Simulation summary

Ti4CoSb2 [I4/mcm]; r2SCAN+rVV10; width of the photon-energy interval showing hyperbolic behaviour 0.00 eV; chroma in the L*a*b* color space 4; L* 76.4; CIELAB a* 4; yellowness (b*) 0.0; lowest of the three principal plasma energies 1.06 eV
MnCo3Si4 [R3]; DFT (r2SCAN); width of the photon-energy interval showing hyperbolic behaviour 0.00 eV; chroma in the L*a*b* color space 2; L* 73; CIELAB a* -2; yellowness (b*) 0.0; α_sol (flat surface) 54 %
PrMgSn [I4/mmm]; DFT (r2SCAN); width of the photon-energy interval showing hyperbolic behaviour 0.00 eV; chroma in the L*a*b* color space 1; L* 72; CIELAB a* 1; yellowness (b*) 0.0; lowest of the three principal plasma energies 2.05 eV
Pr3RuCl3 [Pnma]; DFT (r2SCAN); width of the photon-energy interval showing hyperbolic behaviour 0.00 eV; chroma in the L*a*b* color space 4; L* 66; CIELAB a* 3; yellowness (b*) 1.2; lowest of the three principal plasma energies 0.69 eV